{"formula": "hexagonal neodymium oxide", "xc": "GGA-PBEsol", "magnetic moment [μB per atom]": 1.20}
{"formula": "RbPrSe2", "sg": "R-3m", "case": "P = 0.5 GPa", "xc": "mBEEF", "magnetic moment [μB per atom]": 0.50}
{"formula": "LiCrTe2", "sg": "P-3m1", "case": "all spins aligned parallel", "xc": "PBE0", "magnetic moment [μB per atom]": 0.75}
{"formula": "MnTiF6", "sg": "R-3", "xc": "HSE", "magnetic moment [μB per atom]": 0.62}
{"formula": "Ni3SbI3", "sg": "Pm", "case": "in the Zn3SbI3 lattice", "xc": "LAK", "magnetic moment [μB per atom]": 0.64}
{"formula": "Fe2Mn3Pt2Ni", "sg": "Pmm2", "case": "under biaxial strain of -1.5% in the (001) plane", "xc": "r²SCAN", "magnetic moment [μB per atom]": 2.13}
{"formula": "MgCd2Cu2O5", "sg": "Cm", "xc": "HISS", "remark": "not the ground state", "magnetic moment [μB per atom]": 0.20}
{"formula": "V5MnFe4", "sg": "P4/mmm", "xc": "r²SCAN", "remark": "doubtful", "magnetic moment [μB per atom]": 0.32}
{"formula": "Ca3Fe2O4Cl2", "sg": "I4/mmm", "case": "in the Sr3Fe2O4Cl2 lattice", "xc": "GGA-PBEsol", "magnetic moment [μB per atom]": 0.59}
{"formula": "Li2CrBr4", "sg": "C2/m", "case": "under biaxial strain of +0.8% in the (010) plane", "xc": "r²SCAN", "magnetic moment [μB per atom]": 0.00}
{"formula": "WVS2Te2", "sg": "P-6m2", "case": "FM ordering", "xc": "rev-vdW-DF2", "magnetic moment [μB per atom]": 0.09}
{"formula": "NiGeO3", "sg": "R-3", "case": "R-3 order with 25% unlike pairs", "xc": "r2SCAN+rVV10", "magnetic moment [μB per atom]": 0.40}
{"formula": "TaCr3S8", "sg": "R-3m", "case": "all spins aligned parallel", "xc": "mBEEF", "magnetic moment [μB per atom]": 0.60}
{"formula": "MnRe2O8", "sg": "P-3m1", "case": "+0.5% biaxial strain in the (0001) plane", "xc": "HSE", "remark": "not the ground state", "magnetic moment [μB per atom]": 0.45}
{"formula": "MoVTe4", "sg": "P-3m1", "case": "under biaxial strain of +2% in the (0001) plane", "xc": "HSE", "magnetic moment [μB per atom]": 0.17}
{"formula": "VSnS2Se2", "sg": "Pm", "case": "+1.5% biaxial strain in the (100) plane", "xc": "r2SCAN+rVV10", "magnetic moment [μB per atom]": 0.14}
{"formula": "FeO (iron(II) oxide)", "sg": "P63/mmc", "case": "++− spin pattern", "xc": "LDA+U", "magnetic moment [μB per atom]": 0.67}
{"formula": "FeNi4Cd3", "sg": "P4/mmm", "case": "in the FeNi4Zn3 lattice", "xc": "GGA-PBEsol", "magnetic moment [μB per atom]": 0.40}
{"formula": "RhNi3Ag4", "sg": "R3m", "xc": "GGA-PBEsol", "magnetic moment [μB per atom]": 0.20}
{"formula": "VAlF5", "sg": "Immm", "xc": "GGA-PBEsol", "magnetic moment [μB per atom]": 0.43}
{"formula": "FePdNi", "sg": "Amm2", "xc": "GGA-PBEsol", "magnetic moment [μB per atom]": 1.27}
{"formula": "RuPtAgAl", "sg": "F-43m", "xc": "HSE", "magnetic moment [μB per atom]": 0.51}
{"formula": "VCo2Sn", "sg": "Fm-3m", "xc": "WC", "magnetic moment [μB per atom]": 0.73, "lab value": "saturation moment per atom = 0.302 μB (L2_1 Heusler)"}
{"formula": "Lu2IrCo", "sg": "P4/mmm", "xc": "GGA-PBEsol", "magnetic moment [μB per atom]": 0.09}